1. Si hopping along Si⁰-Si¹⁺-O at a Si(110)/SiO2 interface, model D (entry 8: Si-Si 2.36 Å, Si-O-Si 127°): PET-MAD (a learned potential) defect formation energy relative to the atom in c-Si 4.17 eV, activation barrier E_a for the diffusion jump 0.0238 eV
2. potassium migration step along an O-Si⁴⁺-O unit with 115° and 123° Si-O-Si bridges in the amorphous SiO2 network (structure D, around site 16): PET-MAD (a learned potential) defect formation energy relative to the atom in c-Si -7.89 eV, reaction energy ΔE for the diffusion step 0.0235 eV
3. As hopping along O-Hf(for Si⁴⁺)-S(for O) at a Si(110)/SiO2 interface, model E (around 25: Si-O-Si 157° and 138°) at -5.0% strain: PET-MAD (a learned potential) defect formation energy relative to the atom in c-Si 3.53 eV, reaction energy ΔE for the diffusion step -1.50 eV
4. S diffusion along the Si²⁺-O-Ge path with Ge on the Si⁴⁺ site in Si(001)/SiO2 interface model A (across 15, Si-O-Si bond angle 142°): PET-MAD (a learned potential) defect formation energy relative to the atom in c-Si 1.72 eV, reaction energy ΔE for the diffusion step -0.172 eV
5. C migration along the NH–Si⁴⁺–O path (NH replacing O) at the Si(110)/SiO2 interface under -5.0% strain (model A, around site 8, Si–O–Si angles of 129° and 153°): PET-MAD (a learned potential) defect formation energy relative to the atom in c-Si 3.14 eV, reaction energy ΔE for the diffusion step 1.79 eV
6. O-to-O hopping of S around Si⁴⁺ in model A of the Si(001)–SiO2 interface (site 10, Si–O–Si = 134° and 118°): HSE06 (VASP, on a learned potential's structure) defect formation energy relative to the atom in c-Si 1.36 eV, activation barrier E_a for the diffusion jump 1.05 eV
7. Ge hopping along Si³⁺-O-Si⁴⁺ at a Si(111)/SiO2 interface, model A (across 3: Si-O-Si 124°) at -1.0% strain: HSE06 hybrid DFT defect formation energy relative to the atom in c-Si 4.38 eV, reaction energy ΔE for the diffusion step 1.26 eV
8. Be hopping along Si²⁺-O-Si⁴⁺ at a Si(001)/SiO2 interface, model A (across 15: Si-O-Si 142°): PET-MAD (a learned potential) defect formation energy relative to the atom in c-Si 0.308 eV, activation barrier E_a for the diffusion jump 1.87 eV
9. Si⁰→Si²⁺→O migration step of B in the Si(001)/SiO2 interface structure (entry 56 of model A, with Si–Si = 2.35 Å and ∠(Si–O–Si) = 148°): PET-MAD (a learned potential) defect formation energy relative to the atom in c-Si 2.72 eV, reaction energy ΔE for the diffusion step -0.643 eV
10. N hopping along Ge(for Si⁰)-Ge(for Si¹⁺)-PH(for O) at a Si(111)/SiO2 interface, model A (entry 19: Si-Si 2.30 Å, Si-O-Si 135°): r2SCAN (VASP, relaxed, mesh: 3) defect formation energy relative to the atom in c-Si -0.27 eV, activation barrier E_a for the diffusion jump 1.86 eV
11. O-to-O hopping of Li around Si⁴⁺ in model A of the Si(001)–SiO2 interface (site 4, Si–O–Si = 126° and 162°): PET-MAD (a learned potential) defect formation energy relative to the atom in c-Si -1.74 eV, activation barrier E_a for the diffusion jump 0.834 eV
12. carbon jump along Si(IV)-O-Si(IV) in amorphous SiO2 model A (across bridge 1, Si-O-Si bond angle of 119°): PET-MAD (a learned potential) defect formation energy relative to the atom in c-Si 3.88 eV, reaction energy ΔE for the diffusion step 0.0753 eV
13. Pb diffusion hop along the Si⁰–Ge–O pathway, with Ge on the Si³⁺ site, in Si(001)/SiO2 interface model A at a strain of +7.5% (entry 5: Si–Si = 2.33 Å, ∠Si–O–Si = 131°): PET-MAD (a learned potential) defect formation energy relative to the atom in c-Si 0.195 eV, reaction energy ΔE for the diffusion step 1.36 eV
14. antimony diffusion via Si³⁺ → O → Si⁴⁺ at a rough Si(001)–SiO2 interface (crossing 28, Si–O–Si bond angle of 163°): PET-MAD (a learned potential) defect formation energy relative to the atom in c-Si 5.52 eV, activation barrier E_a for the diffusion jump 0.667 eV
15. single lead atom migrating along the O–Si⁴⁺–O linkage around site 35 (Si–O–Si angles 150° and 153°) at the model A Si(110)–SiO2 interface subjected to +2.0% strain: HSE06 hybrid DFT defect formation energy relative to the atom in c-Si 1.94 eV, reaction energy ΔE for the diffusion step 0.301 eV
16. Si hopping along C(for Si³⁺)-O-Si⁴⁺ at a Si(001)/SiO2 interface, model A (across 4: Si-O-Si 131°): PET-MAD (a learned potential) defect formation energy relative to the atom in c-Si 2.57 eV, reaction energy ΔE for the diffusion step 1.93 eV
17. C hopping along Si⁰-Ge(for Si¹⁺)-O at a Si(110)/SiO2 interface, model D (entry 35: Si-Si 2.38 Å, Si-O-Si 140°): HSE06 hybrid DFT defect formation energy relative to the atom in c-Si 0.924 eV, activation barrier E_a for the diffusion jump 2.43 eV
18. Si⁰→Si³⁺→O hop of phosphorus in model C of the Si(110)/SiO2 interface (entry 40: Si-Si distance 2.34 Å, Si-O-Si angle 140°): PET-MAD (a learned potential) defect formation energy relative to the atom in c-Si 2.93 eV, reaction energy ΔE for the diffusion step 1.30 eV
19. F hopping along Si⁰-Si³⁺-O at a Si(110)/SiO2 interface, model D (entry 13: Si-Si 2.41 Å, Si-O-Si 127°): PET-MAD (a learned potential) defect formation energy relative to the atom in c-Si -1.47 eV, activation barrier E_a for the diffusion jump 2.52 eV
20. Bi hopping along Si⁰-Si²⁺-O at a Si(111)/SiO2 interface, model A (entry 8: Si-Si 2.41 Å, Si-O-Si 130°): PET-MAD (a learned potential) defect formation energy relative to the atom in c-Si 1.83 eV, reaction energy ΔE for the diffusion step 0.182 eV
21. C hopping along O-Si⁴⁺-CH2(for O) at a thick Si(001)/SiO2 interface, model A (around 18: Si-O-Si 136° and 129°) at +6.0% strain: PET-MAD (a learned potential) defect formation energy relative to the atom in c-Si 4.15 eV, activation barrier E_a for the diffusion jump 1.12 eV
22. argon diffusion step along a linkage running from substitutional C at the Si(0) position through Si(II) to O at the interface between Si(001) and SiO2 (model A, entry no. 15, r(Si–Si) = 2.34 Å, θ(Si–O–Si) = 138°): PET-MAD (a learned potential) defect formation energy relative to the atom in c-Si -5.37 eV, activation barrier E_a for the diffusion jump 0.275 eV
23. H jump between two O neighbors of Si⁴⁺ at a thick (001) Si/SiO2 interface (structure D, around site 16, Si-O-Si = 131° and 139°): r2SCAN (CP2K, relaxed, mesh: 4) defect formation energy relative to the atom in c-Si 0.174 eV, activation barrier E_a for the diffusion jump 1.08 eV
24. As hopping along Ge(for Si³⁺)-O-Si⁴⁺ at a Si(111)/SiO2 interface, model A (across 25: Si-O-Si 142°) at +0.4% strain: PET-MAD (a learned potential) defect formation energy relative to the atom in c-Si 2.10 eV, reaction energy ΔE for the diffusion step 1.04 eV
25. silicon jump along the SiH2-Si⁴⁺-O linkage in model A of the interface between (001) silicon and SiO2 (SiH2 in place of one oxygen atom, around site 19, Si-O-Si bond angles of 144° and 155°): r2SCAN (CP2K, on a learned potential's structure) defect formation energy relative to the atom in c-Si 3.84 eV, reaction energy ΔE for the diffusion step -0.0794 eV
26. Si⁰→Si²⁺→O migration step of Pt in the Si(001)/SiO2 interface structure (entry 15 of model A, with Si–Si = 2.34 Å and ∠(Si–O–Si) = 138°): PET-MAD (a learned potential) defect formation energy relative to the atom in c-Si 0.438 eV, activation barrier E_a for the diffusion jump 4.54 eV
27. O jump along O–Si(IV)–O in a-SiO2 (model B, site 110, ∠Si–O–Si = 144° and 135°, ε = -2.1%): HSE06 (VASP, on a learned potential's structure) defect formation energy relative to the atom in c-Si 4.85 eV, activation barrier E_a for the diffusion jump 1.19 eV
28. N hopping along CH2(for O)-Al(for Si⁴⁺)-O at a Si(110)/SiO2 interface, model A (around 29: Si-O-Si 143° and 157°) at -1.2% strain: PET-MAD (a learned potential) defect formation energy relative to the atom in c-Si -2.56 eV, reaction energy ΔE for the diffusion step 7.06 eV
29. Si hopping along Si¹⁺-Ge(for Si¹⁺)-O at a Si(111)/SiO2 interface, model A (entry 16: Si-Si 2.30 Å, Si-O-Si 135°): HSE06 hybrid DFT defect formation energy relative to the atom in c-Si 0.787 eV, reaction energy ΔE for the diffusion step 0.399 eV, activation barrier E_a for the diffusion jump 2.41 eV
30. Tl hopping along Si³⁺-Si³⁺-O in amorphous SiO2 with an oxygen vacancy (entry 2: Si-Si 2.32 Å, Si-O-Si 117°) at +0.2% strain: HSE06 hybrid DFT defect formation energy relative to the atom in c-Si 1.93 eV, reaction energy ΔE for the diffusion step -2.52 eV, activation barrier E_a for the diffusion jump 0.26 eV
31. Sn hopping along Ge(for Si⁴⁺)-O-Sn(for Si⁴⁺) in amorphous SiO2, model A (across 18: Si-O-Si 132°): HSE06 (VASP, on relaxed structures, arrangements: 3) defect formation energy relative to the atom in c-Si 0.82 eV, reaction energy ΔE for the diffusion step -1.03 eV
32. Si⁰–Sn–O migration step of silicon at the boundary between (110)-oriented silicon and SiO2 with a substitutional tin impurity on the Si³⁺ site (structural model D, entry 7, 2.23 Å Si–Si separation, 127° Si–O–Si angle): PET-MAD (a learned potential) defect formation energy relative to the atom in c-Si 0.824 eV, reaction energy ΔE for the diffusion step 1.47 eV